1. InBPAs (No. 115): r²SCAN+SOC (remark: doubtful: it includes the strain energy of another functional's geometry) ΔHf 0.0 eV per atom
2. Mo₄SSe₅Te₂ (No. 156), P3m1 configuration, 4% heteroatomic pairs: PBE+D3(BJ) ΔHf -0.6 eV per atom
3. HfZr2S3Se3 (P3m1): PET-MAD-S 1.6+D3(BJ) (machine-learned potential) V/N 24 Å^3/atom
4. GePb2C2 (R3m): vdW-DF V/N 21 Å^3/atom